First-principles data

| crystal | space group | case | theory | remark | CQ(⁶⁹Ga) [MHz] | net spin within the atom's Voronoi cell [electrons] |
|---|---|---|---|---|---|---|
| wurtzite GaN | P63mc | O(i), charge -1, spin 1/2, about Cs symmetry, nucleus: Ga with 5 N at 1.97 to 2.27 Å, 2.27 Å from the atom with the most spin | r²SCAN on HSE06 geometries | this charge is never the stable one | 11.2 | 0.006 |